Simulation summary

Cu₄Al₃(11-20) slab in R-3m, 4.0 Å thick film | PBE (remark: doubtful: it includes the strain energy of another functional's geometry) | γ_surf: 1.42 J/m²
CoAs in Pnma, (001) surface, 8.8 Å film | LDA (remark: doubtful: it includes the strain energy of another functional's geometry) | γ_surf: 1.62 J/m²
PtSeTe(11-20) slab in P3m1, 9.8 Å thick film | WC (remark: doubtful: it includes the strain energy of another functional's geometry) | γ_surf: 0.90 J/m²
ZnTe in F-43m, (110) surface, 13.1 Å film | PBEsol (remark: doubtful: it includes the strain energy of another functional's geometry) | γ_surf: 0.34 J/m² [experiment: surface energy 0.56 J/m² ((110) face, fracture energy, fracture experiments)]
Hg₃S₂Te(11-20) slab in P3m1, 6.6 Å thick film | PBE+D3(BJ) (remark: doubtful: it includes the strain energy of another functional's geometry) | γ_surf: 0.30 J/m²
ordered Ga₀.₈Al₀.₂P(100) slab in I-4m2, 3.9 Å thick film | RPBE (remark: doubtful: it includes the strain energy of another functional's geometry) | γ_surf: 0.54 J/m²
MgYTl(10-10) slab in P-62m, 19.6 Å thick film | LDA (remark: doubtful: it includes the strain energy of another functional's geometry) | γ_surf: 1.44 J/m²
HfTiGeSi3 in C2, (100) surface, 8.6 Å film | SevenNet-l3i5 (machine-learned potential) | γ_surf: 1.49 J/m²
L12 TaCo₃(111) slab in Pm-3m, 10.5 Å thick film | PBEsol | γ_surf: 3.08 J/m²
ordered Hf₀.₅Zr₀.₅O₂(110) slab in I4₁/a, 5.4 Å thick film | RPBE (remark: doubtful: it includes the strain energy of another functional's geometry) | γ_surf: 1.37 J/m²
Rh2O3(II)-type In₂O₃(010) slab, 5.5 Å thick film | SevenNet-0 (machine-learned potential) | γ_surf: 1.06 J/m²
MgTa2O6 in P42/mnm, (001) surface, 9.2 Å film | PBEsol | γ_surf: 2.13 J/m²